Relaxed structures from a DFT study of one Cl2 molecule in organosilicate glass (SiCOH) with one methyl group to each Si (modelled as Si22C22O33H66)

They can include metastable forms, forms that only their symmetry keeps from distorting, and reference structures, such as a clean host or a free molecule. Many lattices were held, and may come from another functional. Learned potentials proposed many of the starting structures, and made any amorphous part.

A cell of the film with one added Cl2 (22 C, 2 Cl, 66 H, 33 O and 22 Si atoms), relaxed in r2SCAN+rVV10:
145
Lattice="11.7805 -0.0868 0.4694 -0.0951 12.0112 -0.5051 0.4679 -0.5009 11.1745" pbc="T T T"
O 0.975 5.587 0.046
O 0.93 10.278 0.004
Cl 6.858 11.291 0.03
Si 2.398 10.757 0.539
H 11.399 1.107 0.747
O 7.154 3.041 0.718
H 5.458 8.619 0.681
H 7.743 8.904 0.731
C 10.811 0.183 0.779
Si 2.436 5.675 0.764
H 2.391 1.192 0.851
H 9.5 4.808 0.987
C 8.768 8.651 1.007
Cl 5.506 0.483 1.127
H 10.394 3.291 1.11
O 2.652 7.207 1.229
C 9.688 3.942 1.634
H 5.572 7.121 1.617
H 8.727 7.762 1.645
H 9.182 9.475 1.593
C 2.361 0.474 1.678
C 5.267 8.174 1.663
O 2.877 9.776 1.739
H 10.632 -0.065 1.83
H 2.199 3.511 1.946
Si 8.087 3.1 2.04
Si 3.477 8.302 2.115
H 1.406 0.592 2.2
C 2.568 4.512 2.188
H 3.149 0.731 2.393
H 5.904 8.681 2.392
O 8.311 1.534 2.476
H 10.191 4.315 2.53
H 3.622 4.412 2.476
H 7.387 10.252 2.583
H 5.92 11.236 2.732
H 6.92 5.05 2.953
H 11.294 9.201 2.955
H 11.538 1.998 3.125
H 2.015 4.873 3.061
C 6.92 11.075 3.122
C 7.151 4.046 3.331
H 6.204 3.551 3.57
Si 8.152 0.502 3.706
H 0.172 3.459 3.692
H 9.781 8.65 3.7
O 9.62 -0.172 3.914
C 3.191 7.96 3.909
C 10.703 9.211 3.879
H 3.504 11.202 4.037
C 11.443 2.404 4.135
H 2.121 7.911 4.135
H 3.632 6.993 4.173
H 6.811 10.771 4.164
H 10.377 2.58 4.315
H 7.71 4.156 4.266
H 4.751 0.527 4.415
Si 10.362 10.924 4.458
H 3.642 8.717 4.559
H 11.269 8.679 4.651
H 4.067 4.64 4.817
Si 0.332 1.383 4.974
O 7.692 1.431 4.959
H 0.795 5.281 5.035
H 7.332 8.812 5.004
C 4.177 -0.081 5.123
O 1.927 1.61 5.14
O 11.866 -0.295 5.154
H 1.415 9.823 5.276
H 4.796 11.4 5.252
H 5.579 5.353 5.401
C 4.614 4.942 5.714
O 9.482 10.908 5.836
H 6.289 9.945 5.884
H 1.746 4.159 6.03
C 1.216 5.116 6.033
H 8.141 6.544 5.96
C 7.105 9.226 5.991
Si 3.081 1 6.117
H 4.049 5.739 6.202
H 1.939 5.917 6.214
C 1.049 9.677 6.295
Si 7.417 1.756 6.5
H 1.133 8.615 6.547
O 6.422 3.019 6.629
H 6.731 8.407 6.608
O 3.884 2.282 6.701
H 11.768 9.844 6.789
Si 8.595 9.958 6.812
O 11.394 1.608 6.856
Si 4.894 3.536 6.872
H 8.462 5.185 7.039
C 8.199 6.244 7.011
O 6.72 0.478 7.221
O 8.804 2.096 7.218
O 2.391 0.189 7.348
O 9.56 8.754 7.296
O 10.509 3.988 7.492
H 7.207 6.36 7.459
Si 1.962 10.736 7.481
O 10.966 6.581 7.613
Si 10.3 2.392 7.746
Si 11.651 5.108 7.745
Si 9.495 7.236 7.871
O 3.368 10.009 7.875
H 5.239 7.816 7.96
O 8.122 10.849 8.1
O 4.714 4.073 8.396
H 7.455 4.088 8.51
H 1.632 7.74 8.497
Si 6.988 -0.098 8.725
O 5.545 11.184 8.698
O 0.404 4.957 8.797
H 2.92 6.565 8.824
O 1.085 10.978 8.83
C 5.407 8.303 8.925
Si 4.541 9.936 8.996
H 1.96 2.995 9.054
H 6.487 8.402 9.083
H 2.89 1.517 9.335
C 2.098 7.13 9.278
H 10.304 0.758 9.496
C 10.556 1.823 9.463
O 9.262 7.328 9.483
C 7.678 4.055 9.574
O 7.41 1.131 9.677
H 11.611 1.926 9.733
C 2.678 2.516 9.726
H 8.757 4.175 9.708
H 5.019 7.628 9.693
Si 4.222 3.509 9.848
H 7.197 4.926 10.039
Si 0.853 5.975 9.992
H 2.514 7.805 10.027
H 9.954 2.335 10.214
O 11.063 9.138 10.174
Si 7.031 2.545 10.404
O 5.404 2.593 10.48
O 3.903 10.128 10.471
Si 12.083 10.33 10.611
H 2.185 2.412 10.698
Si 10.251 7.822 10.688
O 4.029 4.816 10.809
O 11.317 6.647 11.027
H 10.308 -0.107 11.501

A cell of the film (22 C, 66 H, 33 O and 22 Si atoms), relaxed in r2SCAN+rVV10:
143
Lattice="11.7805 -0.0868 0.4694 -0.0951 12.0112 -0.5051 0.4679 -0.5009 11.1745" pbc="T T T"
O 1.074 5.559 0.014
O 0.85 10.749 0.281
C 10.463 0.213 0.54
H 10.909 1.212 0.545
Si 2.545 5.669 0.715
H 7.89 9.301 0.718
Si 2.434 10.808 0.664
H 5.481 8.913 0.934
H 2.809 1.229 0.959
H 10.22 3.571 1.105
O 2.799 7.224 1.085
C 8.783 8.788 1.088
H 7.257 11.686 1.081
O 7.197 2.722 1.206
H 9.313 5.083 1.211
H 10.111 -0.001 1.555
H 8.45 7.902 1.638
C 3.108 0.465 1.682
H 4.202 0.451 1.688
C 9.609 4.189 1.772
H 5.653 7.362 1.763
H 9.284 9.46 1.788
C 5.247 8.377 1.86
O 2.704 9.744 1.863
H 2.541 3.55 2.001
H 0.77 1.518 2.091
C 2.695 4.611 2.218
Si 3.418 8.301 2.15
H 6.076 0.576 2.396
Si 8.129 3.292 2.423
H 6.333 10.923 2.398
C 6.875 -0.153 2.557
H 10.256 4.522 2.59
H 3.716 4.712 2.608
H 2.765 0.761 2.676
H 5.777 8.867 2.684
C 0.146 2.048 2.811
H 0.421 3.105 2.8
H 10.887 1.885 2.956
H 2.003 4.903 3.014
H 6.779 5.286 2.957
H 11.259 9.051 3.089
O 8.617 1.982 3.283
O 9.238 11.528 3.439
C 7.083 4.381 3.497
Si 8.07 0.531 3.769
H 6.177 3.855 3.817
C 3.017 7.808 3.887
H 9.775 8.469 3.867
H 1.936 7.702 4.032
C 10.669 9.083 4.012
H 3.489 6.856 4.149
H 3.41 11.189 4.164
H 7.617 4.686 4.404
H 4.673 0.496 4.511
Si 0.266 1.36 4.504
Si 10.274 10.819 4.484
O 11.653 11.677 4.501
H 3.378 8.559 4.6
H 11.261 8.624 4.81
H 7.48 8.873 4.9
H 0.525 4.972 5.05
O 1.741 1.589 5.136
H 4.074 4.856 5.084
C 4.062 -0.06 5.229
O 7.335 0.712 5.213
H 1.359 9.882 5.368
H 6.62 10.348 5.365
H 4.641 11.448 5.423
C 7.13 9.463 5.756
O 10.922 2.008 5.882
C 1.022 5 6.028
H 5.44 5.573 5.957
H 1.68 5.873 6.039
O 9.59 10.888 5.97
Si 2.896 1.036 6.139
H 1.634 4.098 6.117
C 4.499 5.027 6.078
O 6.187 2.811 6.329
H 6.399 8.856 6.299
H 7.686 6.559 6.363
C 1.117 9.625 6.404
Si 7.178 1.561 6.572
H 3.806 5.659 6.638
H 1.385 8.578 6.564
O 3.61 2.365 6.737
Si 8.558 9.958 6.823
Si 4.811 3.434 6.942
H 11.812 9.623 6.994
O 8.594 2.095 7.097
Si 10.187 2.32 7.29
H 8.251 5.146 7.263
O 9.394 8.668 7.321
O 2.214 0.229 7.376
C 7.966 6.197 7.358
O 10.366 3.907 7.588
Si 1.969 10.773 7.562
O 6.5 0.61 7.702
O 10.806 6.499 7.659
Si 11.511 5.034 7.798
H 5.164 7.851 7.848
O 3.46 10.218 7.935
H 7.083 6.253 8
Si 9.376 7.197 8.01
O 8.066 10.798 8.134
H 10.718 0.249 8.49
O 4.987 3.693 8.535
H 1.463 7.72 8.489
C 10.841 1.32 8.678
H 11.906 1.512 8.844
H 2.836 6.648 8.844
C 5.359 8.254 8.846
H 7.73 3.79 8.949
O 1.125 10.982 8.932
Si 6.991 -0.163 9.047
H 6.443 8.351 8.971
Si 4.525 9.882 9.117
H 2.161 2.783 9.223
O 5.629 11.08 9.169
O 12.098 4.846 9.311
C 1.973 7.164 9.281
H 3.065 1.299 9.547
H 10.304 1.563 9.599
O 9.298 7.395 9.623
H 5.009 7.513 9.573
C 2.87 2.311 9.912
Si 4.418 3.303 10.011
C 8.014 3.736 10.002
Si 0.814 5.942 10.029
H 2.346 7.88 10.016
O 7.58 0.884 10.125
H 9.107 3.688 10.052
O 11.246 9.069 10.336
H 7.701 4.676 10.475
O 3.77 9.844 10.545
Si 12.047 10.439 10.702
Si 7.201 2.312 10.836
O 5.579 2.476 10.797
O 4.142 4.708 10.801
Si 10.307 7.833 10.831
H 2.367 2.24 10.883
H 10.066 -0.276 11.044
O 11.295 6.578 11.167

A cell of the film with one added Cl2 (22 C, 2 Cl, 66 H, 33 O and 22 Si atoms), relaxed in r2SCAN+rVV10:
145
Lattice="11.9226 0.101 -0.072 0.0994 11.7058 -0.0318 -0.0716 -0.0326 11.9666" pbc="T T T"
O 2.233 3.644 0.029
O 6.142 0.197 0.312
O 0.805 1.44 0.347
Si 4.565 0.595 0.439
O 4.432 2.2 0.414
Si 3.717 3.637 0.701
Si 10.108 10.568 0.862
O 8.48 10.653 1.007
O 7.002 4.659 1.085
H 3.153 8.83 1.084
O 10.599 0.329 1.239
H 4.733 8.04 1.21
H 0.166 5.443 1.324
H 3.257 7.078 1.327
H 8.411 2.097 1.38
H 8.08 7.495 1.506
Si 7.31 11.657 1.505
Si 11.794 1.365 1.595
C 3.708 8.038 1.6
H 10.371 8.304 1.799
H 11.899 9.189 1.77
O 4.113 11.731 1.824
O 11.103 2.791 1.928
C 10.825 9.285 1.967
C 7.858 1.555 2.152
O 9.298 4.638 2.343
Si 7.783 5.217 2.389
C 0.084 5.339 2.412
H 7.035 2.199 2.48
C 3.671 3.978 2.508
C 7.773 7.056 2.46
H 3.321 4.993 2.721
H 6.765 7.415 2.687
O 6.445 10.913 2.693
Si 10.777 4.139 2.768
H 1.076 5.081 2.794
H 11.722 6.413 2.75
H 1.423 11.383 2.834
H 4.684 3.902 2.919
H 8.535 1.412 3.001
H 3.025 3.274 3.045
H 10.687 9.54 3.023
C 0.855 0.641 3.091
H 8.435 7.435 3.246
Si 4.896 11.219 3.17
H 1.656 1.34 3.354
Si 3.701 8.345 3.42
O 7.014 4.567 3.679
O 4.188 9.884 3.713
H 1.276 8.745 3.829
H 0.215 0.52 3.972
H 1.753 7.07 4.147
O 4.782 7.345 4.136
H 5.22 1.727 4.179
C 2.067 8.114 4.245
O 10.832 3.767 4.355
C 4.765 0.792 4.519
Cl 8.163 10.414 4.736
H 3.738 1.01 4.832
H 11.771 6.78 4.985
H 10.06 7.204 5.199
Si 7.168 4.824 5.284
H 2.14 8.331 5.318
H 5.318 0.451 5.401
O 6.716 6.35 5.615
H 9.166 1.554 5.728
O 8.74 4.711 5.651
Si 5.311 7.165 5.667
C 11.047 7.222 5.673
Si 10.097 3.834 5.807
H 11.331 8.263 5.844
H 5.883 9.544 5.8
H 5.135 3.595 5.94
H 6.582 2.579 6.109
H 0.124 11.203 6.06
C 6.188 3.592 6.235
H 1.886 11.098 6.178
O 4.21 6.237 6.448
C 9.736 2.148 6.451
C 5.509 8.797 6.502
Cl 9.013 9.901 6.48
H 10.646 1.594 6.695
C 0.983 11.437 6.699
H 0.943 0.82 6.839
O 11.03 4.651 6.865
H 4.541 9.146 6.883
Si 10.996 6.245 7.232
H 6.241 3.845 7.3
H 6.217 8.732 7.333
H 9.141 2.223 7.369
H 3.776 1.183 7.609
H 2.211 4.292 7.881
Si 3.863 6.099 8.033
O 9.642 6.571 8.074
O 0.853 8.979 8.069
H 3.837 3.642 8.167
H 4.889 11.591 8.229
O 0.355 6.413 8.277
Si 0.827 10.582 8.321
C 3.151 4.455 8.42
O 2.836 7.295 8.434
C 4.232 0.791 8.524
H 8.294 0.159 8.594
Si 1.3 7.614 8.838
H 4.953 1.533 8.883
O 5.245 6.346 8.859
O 9.744 9.022 9.027
O 11.36 11.093 8.995
O 7.506 7.656 9.158
Si 9.117 7.527 9.271
O 2.079 10.935 9.296
H 5.025 9.455 9.411
H 6.14 3.72 9.5
H 2.941 4.388 9.493
C 8.633 11.633 9.603
Si 10.051 10.466 9.729
Si 2.956 0.432 9.804
H 11.083 2.794 9.82
H 0.095 4.19 9.781
Si 6.09 7.299 9.87
H 8.77 0.868 10.147
O 2.071 1.766 10.089
H 7.794 3.86 10.12
H 7.739 11.215 10.078
C 5.207 8.847 10.301
C 11.692 3.502 10.394
C 6.753 3.667 10.405
C 1.19 7.804 10.666
H 6.691 2.648 10.803
H 4.238 8.641 10.762
H 10.696 6.637 10.934
C 9.621 6.832 10.904
H 0.216 8.172 10.999
H 1.939 8.538 10.984
H 5.794 9.449 11.004
H 9.103 5.886 11.089
Si 1.196 2.533 11.228
H 11.055 3.951 11.164
O 6.409 6.422 11.207
H 1.405 6.859 11.178
O 3.759 11.634 11.155
O 10.393 10.157 11.291
Si 6.152 4.88 11.656
H 9.372 7.514 11.722
O 4.544 4.72 11.9

A cell of the film with one added Cl2 (22 C, 2 Cl, 66 H, 33 O and 22 Si atoms), relaxed in r2SCAN+rVV10:
145
Lattice="11.9226 0.101 -0.072 0.0994 11.7058 -0.0318 -0.0716 -0.0326 11.9666" pbc="T T T"
H 9.524 7.509 -0.076
O 2.206 3.636 0.016
O 6.129 0.198 0.323
O 0.755 1.436 0.259
Si 4.552 0.594 0.428
O 4.418 2.199 0.387
Si 3.694 3.631 0.675
Si 10.072 10.621 0.81
O 8.451 10.647 1.008
O 6.928 4.633 1.112
H 3.116 8.76 1.087
O 10.534 0.39 1.204
H 4.704 7.991 1.224
H 11.9 5.74 1.264
H 8.368 2.074 1.436
H 3.24 7.014 1.352
Si 11.771 1.387 1.528
H 8.045 7.477 1.533
Si 7.274 11.631 1.533
C 3.679 7.982 1.614
H 11.909 9.242 1.658
H 10.381 8.364 1.771
O 4.086 11.726 1.807
O 11.138 2.835 1.878
C 10.844 9.347 1.895
C 7.819 1.522 2.204
O 9.262 4.619 2.284
C 11.935 5.508 2.334
Si 7.749 5.189 2.391
H 6.997 2.162 2.543
C 3.659 3.958 2.48
C 7.738 7.029 2.481
Si 10.748 4.158 2.726
H 3.288 4.961 2.706
H 1.038 5.119 2.652
H 6.732 7.39 2.711
O 6.404 10.865 2.696
H 1.327 11.318 2.723
H 4.675 3.896 2.886
H 11.691 6.422 2.884
C 0.852 0.615 2.987
H 8.502 1.374 3.048
H 3.03 3.236 3.012
H 10.753 9.625 2.951
H 1.722 1.247 3.188
Si 4.862 11.193 3.155
H 8.406 7.394 3.27
Si 3.666 8.319 3.429
O 7.018 4.525 3.693
O 4.13 9.868 3.698
H 1.26 8.773 3.836
H 0.256 0.563 3.904
H 1.66 7.075 4.109
H 5.196 1.698 4.169
O 4.755 7.345 4.168
C 2.02 8.1 4.246
O 10.769 3.767 4.306
C 4.733 0.765 4.505
H 3.707 0.996 4.809
H 11.596 7.357 5.225
Si 7.153 4.786 5.296
H 2.091 8.29 5.324
H 5.274 0.419 5.391
Cl 2.047 4.742 5.425
H 9.831 7.231 5.426
O 6.703 6.311 5.618
H 6.427 9.434 5.612
O 8.719 4.684 5.689
Si 5.369 7.232 5.674
H 9.227 1.547 5.765
Cl 1.703 2.819 5.755
Si 10.105 3.845 5.787
H 5.102 3.579 5.924
C 10.776 7.428 5.944
H 0.212 11.147 5.991
H 6.532 2.544 6.093
C 6.153 3.561 6.23
H 1.976 11.139 6.177
H 10.751 8.452 6.33
C 5.82 8.889 6.345
C 9.803 2.161 6.466
O 4.232 6.474 6.564
H 4.928 9.49 6.555
H 10.734 1.634 6.69
C 1.032 11.399 6.671
O 11.07 4.696 6.784
H 0.915 0.776 6.873
H 6.202 3.796 7.298
Si 10.964 6.229 7.331
H 6.409 8.79 7.263
H 9.232 2.233 7.399
H 3.767 1.182 7.58
H 3.896 3.689 7.972
O 0.955 8.935 8.044
Si 3.947 6.17 8.138
H 8.341 11.299 8.169
H 4.887 11.594 8.202
H 2.288 4.367 8.251
O 9.662 6.316 8.312
O 0.382 6.395 8.298
Si 0.861 10.533 8.286
C 4.225 0.791 8.495
C 3.348 4.473 8.499
O 2.863 7.252 8.665
H 4.943 1.539 8.851
O 5.353 6.441 8.907
Si 1.3 7.596 8.905
O 11.353 11.005 8.897
O 9.97 8.788 9.11
C 8.544 11.291 9.246
O 7.617 7.68 9.321
O 2.065 10.948 9.293
Si 9.205 7.385 9.444
H 5.189 9.544 9.44
H 6.14 3.795 9.49
H 8.544 0.625 9.611
H 3.455 4.297 9.575
Si 10.066 10.329 9.627
H 11.114 2.835 9.703
Si 2.953 0.442 9.782
H 0.112 4.245 9.75
H 7.675 10.861 9.755
O 2.082 1.788 10.047
Si 6.161 7.366 9.967
H 7.792 3.975 10.105
C 11.697 3.527 10.322
C 5.294 8.935 10.344
C 6.758 3.746 10.39
C 1.08 7.857 10.715
H 4.288 8.754 10.733
H 6.728 2.719 10.774
H 0.083 8.204 10.994
H 1.798 8.622 11.034
H 11.03 3.941 11.086
H 10.712 6.478 11.145
C 9.65 6.737 11.111
H 5.844 9.528 11.082
O 3.752 11.642 11.134
Si 1.183 2.546 11.173
O 10.33 10.259 11.229
O 6.382 6.472 11.312
H 1.305 6.939 11.269
H 9.079 5.835 11.353
Si 6.119 4.907 11.673
O 4.509 4.723 11.869

A cell of the film with one added Cl2 (22 C, 2 Cl, 66 H, 33 O and 22 Si atoms), relaxed in r2SCAN+rVV10:
145
Lattice="11.9226 0.101 -0.072 0.0994 11.7058 -0.0318 -0.0716 -0.0326 11.9666" pbc="T T T"
O 0.664 1.506 0.124
O 2.228 3.602 0.477
O 4.55 4.849 0.618
O 6.174 0.282 0.732
Si 9.889 10.724 0.741
Si 4.59 0.642 0.761
O 4.433 2.24 0.92
O 7.154 4.495 0.936
O 10.366 0.533 0.965
H 0.153 5.65 1.017
H 0.08 9.389 1.144
Si 3.661 3.638 1.243
H 4.577 8.329 1.229
H 2.867 8.785 1.236
H 3.343 7.073 1.332
H 7.94 7.491 1.297
Si 11.65 1.453 1.373
H 10.601 8.477 1.448
C 11.007 9.489 1.531
O 8.428 10.64 1.452
C 3.598 8.087 1.659
O 11.108 2.922 1.77
H 8.366 2.051 1.983
O 4.024 11.635 2.028
Si 7.251 11.627 1.971
C 0.157 5.514 2.102
O 9.387 4.826 2.235
Si 7.819 5.213 2.236
C 7.615 7.042 2.238
H 1.176 5.261 2.4
H 6.568 7.313 2.397
H 11.815 6.571 2.493
H 1.246 11.358 2.509
Si 10.883 4.321 2.555
H 11.122 9.711 2.597
C 7.847 1.454 2.739
C 0.663 0.588 2.838
C 3.495 3.913 3.054
H 8.193 7.495 3.052
O 6.306 10.841 3.061
H 1.454 1.263 3.182
H 7.06 2.085 3.164
H 3.165 4.933 3.273
Si 4.727 11.134 3.422
H 8.565 1.22 3.534
H 2.807 3.216 3.544
H 4.487 3.806 3.507
Si 3.643 8.249 3.496
O 7.117 4.553 3.561
H 0.003 0.383 3.689
H 1.22 8.343 3.891
O 3.965 9.806 3.912
O 11.052 4.037 4.147
O 4.888 7.353 4.074
H 1.848 6.745 4.337
H 4.936 1.658 4.425
C 2.062 7.818 4.357
C 4.494 0.715 4.759
H 3.447 0.91 5.015
H 11.376 7.422 5.069
Si 7.309 4.783 5.163
H 2.109 8.129 5.408
O 8.881 4.668 5.532
O 6.856 6.303 5.512
H 9.653 7.402 5.519
H 11.002 1.598 5.647
Si 10.334 3.947 5.6
Si 5.502 7.196 5.574
H 6.507 9.425 5.631
H 5.014 0.405 5.671
H 9.245 1.758 5.748
H 5.274 3.592 5.881
C 10.672 7.538 5.899
H 6.694 2.53 5.958
C 10.195 2.178 6.099
C 6.339 3.552 6.128
H 10.766 8.56 6.281
C 5.918 8.824 6.333
H 0.325 11.408 6.306
O 4.354 6.384 6.402
H 5.013 9.387 6.582
H 2.063 11.454 6.604
O 11.216 4.811 6.663
C 1.086 11.686 7.042
H 0.927 1.06 7.241
H 10.238 2.038 7.182
H 6.442 3.768 7.198
Si 11.001 6.322 7.245
H 6.515 8.685 7.241
H 8.621 10.839 7.505
H 2.286 4.402 7.55
H 3.76 1.149 7.77
H 3.889 3.686 7.839
Si 3.954 6.14 7.954
C 3.201 4.479 8.148
O 0.425 6.582 8.154
O 1.092 9.145 8.183
H 4.648 11.353 8.242
O 9.729 6.275 8.273
O 2.932 7.309 8.429
C 4.23 0.637 8.616
Si 0.872 10.702 8.583
C 8.513 11.066 8.572
H 8.387 0.447 8.722
O 5.315 6.31 8.826
Si 1.406 7.686 8.825
H 5.126 1.204 8.892
H 7.548 10.664 8.902
H 2.931 4.285 9.19
O 9.961 8.701 9.184
O 11.311 10.973 9.156
Cl 9 3.469 9.328
O 7.613 7.467 9.334
H 11.771 3.427 9.425
H 5.203 9.397 9.357
Si 9.219 7.271 9.454
Si 9.881 10.293 9.531
H 6.353 3.851 9.566
O 1.98 11.138 9.698
Si 6.12 7.199 9.923
Si 3.053 0.52 10.028
H 0.78 4.707 10.062
H 4.814 3.305 10.234
O 2.406 1.993 10.29
C 5.316 8.814 10.276
C 0.247 3.811 10.392
C 5.858 3.52 10.479
C 1.245 7.755 10.659
H 4.32 8.68 10.706
Cl 9.255 2.17 10.821
H 6.328 2.59 10.815
H 11.323 4.227 10.935
H 0.228 8.023 10.961
H 1.919 8.528 11.043
H 5.912 9.408 10.979
H 10.742 6.39 11.147
C 9.672 6.61 11.108
H 1.514 6.81 11.146
O 9.622 10.42 11.128
Si 1.356 2.692 11.323
H 9.127 5.692 11.348
O 6.215 6.299 11.272
O 3.812 0.058 11.393
Si 5.921 4.793 11.814
H 9.452 7.345 11.887

A cell of the film with one added Cl2 (22 C, 2 Cl, 66 H, 33 O and 22 Si atoms), relaxed in r2SCAN+rVV10:
145
Lattice="11.9226 0.101 -0.072 0.0994 11.7058 -0.0318 -0.0716 -0.0326 11.9666" pbc="T T T"
H 9.524 7.466 -0.077
O 2.216 3.567 0.009
O 6.124 0.119 0.334
O 0.747 1.378 0.261
Si 4.553 0.539 0.442
O 4.44 2.145 0.37
Si 3.706 3.571 0.663
Si 10.07 10.56 0.831
O 8.45 10.58 1.035
O 6.926 4.585 1.113
H 3.095 8.722 1.091
O 10.528 0.333 1.214
H 4.725 8.049 1.236
H 11.891 5.685 1.272
H 3.322 6.983 1.344
H 8.353 2.009 1.444
Si 11.767 1.33 1.533
H 8.06 7.425 1.548
Si 7.267 11.561 1.549
C 3.699 7.974 1.617
H 11.915 9.188 1.671
H 10.389 8.307 1.793
O 4.088 11.707 1.835
O 11.135 2.777 1.884
C 10.851 9.291 1.914
C 7.804 1.459 2.214
O 9.258 4.559 2.29
C 11.929 5.451 2.342
Si 7.747 5.134 2.395
H 6.979 2.097 2.547
C 3.667 3.896 2.469
C 7.745 6.973 2.492
Si 10.744 4.099 2.733
H 3.29 4.897 2.694
H 1.033 5.062 2.657
H 6.739 7.339 2.718
O 6.392 10.801 2.713
H 1.334 11.265 2.722
H 4.683 3.84 2.878
H 11.685 6.364 2.895
C 0.852 0.558 2.99
H 3.041 3.171 2.999
H 10.767 9.569 2.971
H 8.484 1.317 3.062
H 1.718 1.194 3.195
Si 4.857 11.158 3.179
H 8.409 7.33 3.287
Si 3.664 8.292 3.435
O 7.012 4.469 3.696
O 4.097 9.847 3.722
H 1.252 8.713 3.847
H 0.256 0.498 3.907
H 1.667 7.013 4.081
H 5.221 1.657 4.192
O 4.766 7.328 4.167
C 2.019 8.038 4.242
O 10.764 3.706 4.312
C 4.755 0.727 4.532
H 3.735 0.966 4.849
H 11.592 7.292 5.207
Si 7.151 4.742 5.296
H 2.088 8.206 5.325
H 5.305 0.374 5.411
Cl 2.037 4.707 5.407
H 9.827 7.192 5.426
O 6.711 6.272 5.606
H 6.445 9.393 5.619
Cl 1.7 2.782 5.732
O 8.716 4.633 5.689
Si 5.381 7.197 5.671
H 9.271 1.472 5.793
Si 10.101 3.795 5.794
H 5.097 3.545 5.935
C 10.779 7.381 5.934
H 0.173 11.122 6.013
H 6.526 2.511 6.127
C 6.147 3.531 6.245
H 1.94 11.105 6.155
H 10.773 8.408 6.311
C 5.838 8.849 6.353
C 9.803 2.12 6.498
O 4.244 6.432 6.557
H 4.95 9.453 6.567
C 1.01 11.364 6.674
H 10.734 1.621 6.778
O 11.066 4.653 6.784
H 0.901 0.739 6.886
H 6.194 3.785 7.309
Si 10.965 6.187 7.326
H 6.43 8.744 7.268
H 9.191 2.207 7.403
H 3.849 1.144 7.625
H 3.893 3.64 7.938
O 0.96 8.886 8.031
Si 3.955 6.119 8.129
H 2.29 4.321 8.238
H 8.382 11.305 8.19
O 0.385 6.349 8.291
O 9.665 6.284 8.307
Si 0.879 10.484 8.286
H 4.977 11.579 8.283
C 3.352 4.42 8.478
C 4.284 0.762 8.555
O 2.868 7.2 8.653
H 4.968 1.527 8.939
O 5.357 6.385 8.906
Si 1.307 7.549 8.895
O 11.391 10.954 8.94
O 9.968 8.755 9.109
O 7.616 7.637 9.319
O 2.115 10.882 9.259
C 8.582 11.28 9.266
Si 9.206 7.35 9.441
H 5.155 9.475 9.422
H 6.172 3.755 9.483
H 8.598 0.607 9.645
H 3.468 4.23 9.551
Si 10.085 10.288 9.646
H 11.11 2.786 9.709
H 0.127 4.185 9.743
Si 2.974 0.382 9.794
H 7.704 10.858 9.769
O 2.075 1.712 10.046
Si 6.161 7.317 9.964
H 7.815 3.939 10.117
C 11.705 3.474 10.32
C 5.283 8.881 10.333
C 6.78 3.704 10.39
C 1.09 7.815 10.704
H 4.286 8.692 10.74
H 6.749 2.676 10.77
H 0.094 8.162 10.986
H 1.808 8.581 11.02
H 11.048 3.9 11.086
H 10.717 6.444 11.141
C 9.654 6.698 11.107
H 5.837 9.491 11.054
Si 1.183 2.481 11.172
O 3.735 11.576 11.165
H 9.087 5.793 11.345
O 6.385 6.426 11.311
H 1.317 6.898 11.261
O 10.327 10.193 11.25
Si 6.125 4.86 11.67
O 4.514 4.668 11.856
